Computed values

r²SCAN gives monoclinic Li<sub>4</sub>Ag<sub>2</sub>Mn<sub>2</sub>O<sub>7</sub> (C2) a magnetic moment of 0.53 μB per atom.
PBE+U gives SrGdMn2O6 (Cmmm) a magnetic moment of 1.40 μB per atom.
GGA-PBEsol predicts that tetragonal Ba<sub>2</sub>RuPbO<sub>6</sub> (P4/mmm) (uniaxial strain ε = +3.6% along [100]) has a magnetic moment of 0.28 μB per atom.
DFT-LDA gives orthorhombic copper cobalt tin selenide (Cu<sub>2</sub>CoSnSe<sub>4</sub>) (Fmm2) (uniaxial strain ε = -1.5% along [001]) a magnetic moment of 0.00 μB per atom.
WC predicts that trigonal CdCu<sub>2</sub>O<sub>3</sub> (P3m1) has a magnetic moment of 0.06 μB per atom.
DFT-LDA gives hexagonal CuNiS<sub>2</sub> (P-6m2) a magnetic moment of 0.00 μB per atom.
HSE gives NaCl-type manganese telluride (remark: not the ground state) a magnetic moment of 2.50 μB per atom.
GGA-PBEsol gives monoclinic IrCo<sub>2</sub> (C2/c) (-2.25% (001) biaxial strain) a magnetic moment of 1.00 μB per atom.
PW91 predicts that monoclinic MnCoB<sub>8</sub> (P2/m) (+3% (001) biaxial strain) has a magnetic moment of 0.11 μB per atom.
r²SCAN gives tetragonal manganese nickel nitride (Mn<sub>3</sub>NiN) (P4/mmm) a magnetic moment of 2.12 μB per atom.
GGA-PBEsol gives hexagonal LiRu<sub>3</sub>Si<sub>2</sub> (P6/mmm) a magnetic moment of 0.17 μB per atom.
r²SCAN predicts that ZrV3O8 (P-4m2) has a magnetic moment of 0.25 μB per atom.
GGA-PBEsol predicts that B2 ErZn (Pm-3m) (+1% uniaxial strain along [110]) has a magnetic moment of 1.19 μB per atom.
PBE+U gives monoclinic Mg<sub>3</sub>NiAs<sub>2</sub>O<sub>9</sub> (C2/m) a magnetic moment of 0.00 μB per atom.
GGA-PBEsol gives tetragonal MnFe<sub>6</sub>Pt<sub>2</sub>Pd (P4mm) a magnetic moment of 1.66 μB per atom.
r²SCAN predicts that orthorhombic K<sub>2</sub>CoGe<sub>2</sub>O<sub>6</sub> (C222<sub>1</sub>) has a magnetic moment of 0.27 μB per atom.
GGA-PBEsol gives monoclinic H<sub>2</sub>CoO<sub>2</sub> (Cm) a magnetic moment of 0.60 μB per atom.
Measurements on MnSb (P63/mmc) find a saturation moment per atom of 1.76 μB (0 K). GGA-PBE gives hexagonal manganese antimonide (MnSb) (P6<sub>3</sub>/mmc) a magnetic moment of 1.60 μB per atom.
Experiment gives Fe (Im-3m) a saturation moment per atom of 2.22 μB (ground state). GGA-PBE gives Fe (Im-3m) a magnetic moment of 2.18 μB per atom.
TPSS predicts that orthorhombic Ti<sub>3</sub>VO<sub>8</sub> (Cmmm) (-1.2% (001) biaxial strain) has a magnetic moment of 0.08 μB per atom.
revTPSS predicts that GdCuSn (P63mc) (+2% uniaxial strain along [1-100]) has a magnetic moment of 2.36 μB per atom.
GGA-PBEsol predicts that Fe2CoPt3Ni2 (Pmm2) (remark: doubtful) has a magnetic moment of 1.25 μB per atom.
GGA-PBE gives orthorhombic Mo<sub>3</sub>Fe<sub>3</sub>Sn<sub>2</sub> (Amm2) (uniaxial strain ε = -1.2% along [001]) a magnetic moment of 0.90 μB per atom.
rev-vdW-DF2 gives hexagonal WCrTe<sub>4</sub> (P-6m2) (-1.2% (0001) biaxial strain) (remark: doubtful: the run may have ended in a false, metastable or unconverged electronic or spin state) a magnetic moment of 0.32 μB per atom.
r²SCAN predicts that monoclinic Pd<sub>3</sub>PtGe<sub>2</sub>V<sub>2</sub> (Pm) has a magnetic moment of 0.45 μB per atom.
PBE+U gives tetragonal V<sub>2</sub>AsO<sub>5</sub> (I4<sub>1</sub>/amd) a magnetic moment of 0.62 μB per atom.
GGA-PBE gives NbMo2CrN4 (P2/m) (-1.5% biaxial strain in the (100) plane) a magnetic moment of 0.05 μB per atom.
As measured, CoFe (phase not stated) has a saturation moment per atom of 2.4 μB (293 K). GGA-PBEsol gives rhombohedral CoFe (R-3m) a magnetic moment of 2.01 μB per atom.
DFT-LDA gives TiMo2ReS8 (P3m1) a magnetic moment of 0.04 μB per atom.
GGA-PBE predicts that tetragonal Zr<sub>6</sub>Mn<sub>7</sub>Ga<sub>8</sub>Sn<sub>8</sub> (I4/mmm) has a magnetic moment of 0.10 μB per atom.
GGA-PBEsol gives an atomically thin sheet of MnBi<sub>2</sub>S<sub>4</sub> (ε<sub>biax</sub> = +1% in plane) a magnetic moment of 0.71 μB per atom.
GGA-PBEsol predicts that MnFeCo3Ni3 (P4mm) (+1.5% biaxial strain in the (001) plane) has a magnetic moment of 1.37 μB per atom.